Compound, Space group, Case, Theory, Remark, Result
intermetallic MgSc2Al, "Fm-3m, #225", -, DFT-r2SCAN, -, mean density of states in a window of roughly ±0.2 eV centred on E_F 0.594 states/eV per atom; avg. Fermi velocity v_F 3.662 10⁵ m/s; polarization-averaged intraband plasma energy 3.299 eV; mean ρ_0 × λ over crystal directions 17.55 10⁻¹⁶ Ω m²
CaSr4, R-3m, -, DFT-r2SCAN, -, mean density of states in a window of roughly ±0.2 eV centred on E_F 1.530 states/eV per atom; polarization-averaged intraband plasma energy 2.062 eV; Drude ħω_p (ab-plane component) 2.036 eV; Drude plasma energy ħω_p along the c axis 2.114 eV; mean ρ_0 × λ over crystal directions 35.42 10⁻¹⁶ Ω m²; basal-plane ρλ 34.90 10⁻¹⁶ Ω m²
intermetallic MoNb, "Fd-3m, #227", -, HSEsol, doubtful, mean density of states in a window of roughly ±0.2 eV centred on E_F 0.573 states/eV per atom; avg. Fermi velocity v_F 8.675 10⁵ m/s
intermetallic Y2Ru2Zn, "Immm, #71", -, DFT-HSE06, -, mean density of states in a window of roughly ±0.2 eV centred on E_F 0.454 states/eV per atom
intermetallic CaMgAu2Al, "I-4m2, #119", -, PBEsol+D3, -, mean density of states in a window of roughly ±0.2 eV centred on E_F 0.480 states/eV per atom
copper oxide (Cu3O), "P-31m, #162", -, AM05, -, mean density of states in a window of roughly ±0.2 eV centred on E_F 0.237 states/eV per atom
WPt2Cu, Pmmm, on the lattice of WRh2Cu, DFT-r2SCAN, -, mean density of states in a window of roughly ±0.2 eV centred on E_F 0.715 states/eV per atom; avg. Fermi velocity v_F 4.098 10⁵ m/s; polarization-averaged intraband plasma energy 5.720 eV; mean ρ_0 × λ over crystal directions 8.343 10⁻¹⁶ Ω m²
Cu3Ni3Sn2, Fmmm, -1.5% biaxial strain in the (100) plane, DFT-HSE06, -, mean density of states in a window of roughly ±0.2 eV centred on E_F 0.377 states/eV per atom; E_strained − E_unstrained 3.449 meV per atom; mean in-plane stress σ_∥ (positive = tensile) -2.926 GPa
intermetallic TiNiCu, "Cmcm, #63", -, DFT-PBEsol, -, "mean density of states in a window of roughly ±0.2 eV centred on E_F 0.928 states/eV per atom; polycrystalline shear modulus in the Voigt-Reuss-Hill approximation 51.08 GPa; aggregate Young's modulus Y (VRH) 138.9 GPa; Poisson's ratio (Voigt–Reuss–Hill average) 0.359; speed of sound (longitudinal, polycrystalline) 5.532 km/s; polycrystalline shear wave velocity 2.592 km/s"
YZnSbO, R-3m, -, DFT-PBEsol, -, mean density of states in a window of roughly ±0.2 eV centred on E_F 0.145 states/eV per atom
intermetallic Ca2ZnGa3Al4, "P-4m2, #115", -, DFT-HSE06, -, mean density of states in a window of roughly ±0.2 eV centred on E_F 0.149 states/eV per atom
yttrium aluminum oxide (Y4Al2O), "I4/mmm, #139", fixed Y4In2O cell, WC, "doubtful: the average over energy may be far from the value at the Fermi level itself, and can even change the other way", mean density of states in a window of roughly ±0.2 eV centred on E_F 0.589 states/eV per atom
Si3C, P-4m2, +1.6% biaxial strain in the (001) plane, DFT-HSE06, -, mean density of states in a window of roughly ±0.2 eV centred on E_F 0.044 states/eV per atom
CoPdSi, F-43m, on the lattice of IrPdSi, PBEsol+SOC, -, mean density of states in a window of roughly ±0.2 eV centred on E_F 0.752 states/eV per atom; maximum local spin moment 0.126 μ_B; largest absolute orbital contribution to an atom's magnetic moment 0.009 μ_B
V3CN2, "Immm, #71", -, DFT-HSE06, -, mean density of states in a window of roughly ±0.2 eV centred on E_F 0.540 states/eV per atom
intermetallic NbPd4, "I4/m, #87", -, MS1, -, mean density of states in a window of roughly ±0.2 eV centred on E_F 0.777 states/eV per atom
intermetallic ZrNiCuAl, "P-3m1, #164", -, r2SCAN+rVV10, -, mean density of states in a window of roughly ±0.2 eV centred on E_F 0.476 states/eV per atom
antiperovskite InLa3O, -, "uniaxial ε_[110] = +2.25%, ε_⊥ = 0", DFT-HSE06, -, mean density of states in a window of roughly ±0.2 eV centred on E_F 0.494 states/eV per atom; E_strained − E_unstrained 4.689 meV per atom; uniaxial tensile stress (negative in compression) 2.536 GPa
intermetallic MoRhCu2, "P4/mmm, #123", -, HISS, doubtful: it relaxed to a cell whose proportions differ from the given one's by over 8%, mean density of states in a window of roughly ±0.2 eV centred on E_F 0.497 states/eV per atom; avg. Fermi velocity v_F 5.162 10⁵ m/s
HfIr2Cu, P4/mmm, -, DFT-PBEsol, -, mean density of states in a window of roughly ±0.2 eV centred on E_F 0.800 states/eV per atom; avg. Fermi velocity v_F 3.135 10⁵ m/s
Ti3NbSb2P2, "P3m1, #156", [0001] axis strained uniaxially by +3%, DFT-r2SCAN, -, mean density of states in a window of roughly ±0.2 eV centred on E_F 0.430 states/eV per atom; E_strained − E_unstrained 7.131 meV per atom; uniaxial tensile stress (negative in compression) 4.127 GPa
intermetallic TiGa2Al, "I-4m2, #119", fixed ZrGa2Al cell, WC, -, mean density of states in a window of roughly ±0.2 eV centred on E_F 0.405 states/eV per atom; avg. Fermi velocity v_F 5.186 10⁵ m/s
titanium vanadium aluminum carbide (Ti3VAl2C2), "P3m1, #156", -, HSE12, "doubtful: the average over energy may be far from the value at the Fermi level itself, and can even change the other way", mean density of states in a window of roughly ±0.2 eV centred on E_F 0.202 states/eV per atom
intermetallic BaNiGa2, "R-3m, #166", -, vdW-DF3-opt2, -, mean density of states in a window of roughly ±0.2 eV centred on E_F 0.763 states/eV per atom; avg. Fermi velocity v_F 4.311 10⁵ m/s